{"compound": "a-InGaO (In:Ga = 3:1)", "system": "In atom (bonded to 6 O; 3.91 Å from the defect) at interstitial H (charge -1; as H on metal; nearest metals In at 1.8 Å, In at 2.3 Å, Ga at 2.4 Å, Ga at 2.6 Å and Ga at 2.9 Å)", "method": "LAK on r2SCAN geometries", "remark": "such values missed their lab check, which had only other elements; a learned potential made the glass; it may ionize in a larger cell; usually not the lowest form at this charge; the sign means little, as η is near 1", "indium-115 quadrupolar coupling C_Q [MHz]": 170}
{"compound": "amorphous oxide with a metal composition of In:Ga:Zn = 3:1:1", "system": "In atom (bonded to 5 O; to 6 O without the defect; 2.28 Å from the defect) at an O vacancy with one H 2.8 Å away (charge -1; as H on metal; the missing O was bonded to 3 In; the metals nearest to the vacant site are In at 1.6 Å, In at 1.8 Å, In at 2.3 Å, In at 3.2 Å and Ga at 3.6 Å)", "method": "HSE06 on r2SCAN geometries", "remark": "such values missed their lab check, which had only other elements; a learned potential made the glass; it may ionize in a larger cell; metals trap two of the electrons, and in HSE06 such forms are almost never as stable as charge +1", "indium-115 quadrupolar coupling C_Q [MHz]": -388}
{"compound": "amorphous oxide with a metal composition of In:Ga:Zn = 2:1:3", "system": "In atom (bonded to 5 O; 2.60 Å from the defect) at two interstitial H from a split H2 (charge 0; as one H on metal and a hydroxyl; the metals nearest to either H are Zn at 1.7 Å, Zn at 1.8 Å, Zn at 2.2 Å, In at 2.6 Å and In at 2.8 Å)", "method": "r2SCAN meta-GGA", "remark": "such values missed their lab check, which had only other elements; a learned potential made the glass", "indium-115 quadrupolar coupling C_Q [MHz]": -208, "EFG tensor asymmetry": 0.85}
{"compound": "a-InGaO (In:Ga = 2:1)", "system": "In atom (bonded to 5 O at 2.11 to 2.24 Å), non-defective cell, melt-quench realization 3", "method": "r2SCAN with semicore states", "remark": "such values missed their lab check, which had only other elements; a learned potential made the glass", "indium-115 quadrupolar coupling C_Q [MHz]": 160}